Simulation summary

SevenNet-0 (machine-learned potential) run on W2TaB2 (P4/mbm, tetragonal) finished: elastic stiffness coefficient c44 = 93.94 GPa, Poisson's ratio (Hill) = 0.389, polycrystalline longitudinal elastic wave velocity vl = 5.010 km s⁻¹, transverse sound velocity vt of the polycrystalline aggregate = 2.138 km s⁻¹, θD from the mean sound velocity = 313.6 K
HSE06 hybrid DFT run on Ta4NiCo (I422, tetragonal) (remark: without LO-TO splitting) finished: highest-frequency Γ mode without LO–TO splitting = 339 1/cm
r2SCAN meta-GGA run on calcium dioxide (CaO2) (Immm, orthorhombic), -2.25% biaxial strain parallel to (100), zero out-of-plane strain finished: strain-induced change in total energy = 10.80 meV atom⁻¹, mean biaxial stress (tension positive) = -5.884 GPa
PET-MAD-S 1.6 (machine-learned potential) run on V5Zn (Cmmm, orthorhombic) (remark: without LO-TO splitting) finished: highest-frequency Γ mode without LO–TO splitting = 301 1/cm
HSE06 hybrid DFT run on Tl2PdHgCl6 (C2/m), +3% shear strain between [001] and [010] finished: computed minimum direct energy gap = 2.933 eV
r2SCAN meta-GGA run on NaZnP (P-6m2, hexagonal) finished: lattice thermal conductivity at 300 K, averaged over x, y and z = 2.770 W/(m K), κph(300 K) perpendicular to the c axis = 3.402 W/(m K), c-axis phonon thermal conductivity κph at T = 300 K = 1.504 W/(m K), mean κ_lat of the monoisotopic crystal at T = 300 K = 2.796 W/(m K)
DFT (PBEsol) run on V2W3 (R-3m, rhombohedral) finished: elastic stiffness coefficient c33 = 387.2 GPa, elastic stiffness coefficient c44 = 124.0 GPa, Drude ħω_p (rms average over x, y and z) = 6.183 eV, intraband plasma energy for polarisation parallel to the basal plane = 6.296 eV, ωp ∥ c = 5.950 eV, ρλ perpendicular to the c-axis = 8.751 10⁻¹⁶ Ω m²
DFT (PBEsol) run on RbAgS (P-6m2) finished: E_form = -0.65 eV atom⁻¹
r2SCAN meta-GGA run on Ca2Mn2Rh2As3P (C2) finished: theoretical density = 6.365 g cm⁻³, average nearest-neighbor distance = 2.476 angstrom, a-axis lattice constant = 5.727 angstrom, length of lattice vector b = 10.36 angstrom, c = 5.732 angstrom, cell angle beta (conventional cell) = 90.37 °
GW (G₀W₀@r2SCAN) run on Ge3Se4O2 (P1, triclinic), +1.2% equibiaxial strain in (010) finished: computed minimum direct energy gap = 2.816 eV
r2SCAN meta-GGA run on BeCdSi2Bi4 (I-4, tetragonal) (remark: without LO-TO splitting) finished: highest-frequency Γ mode without LO–TO splitting = 403 1/cm
PET-OMAD-S (machine-learned potential) run on InGaAs2 (P3m1, trigonal) finished: lattice thermal conductivity at 300 K, averaged over x, y and z = 13.52 W/(m K), κph(300 K) perpendicular to the c axis = 14.15 W/(m K), c-axis phonon thermal conductivity κph at T = 300 K = 12.28 W/(m K), mean κ_lat of the monoisotopic crystal at T = 300 K = 13.60 W/(m K) [experiment: In0.5Ga0.5As (alloy, F-43m): thermal conductivity 0.05 W/(cm K) (polycrystal, lattice part, minimum of the alloy series)]